Calculated properties

[r²SCAN with HSE06 band edges] delafossite copper aluminum oxide (space group #166), Cl substituting for O, defect formation energy minimized over growth conditions: formation energy (charge +1, Fermi level at VBM) = 2.94 eV, formation energy (charge 0, Fermi level at VBM) = 6.30 eV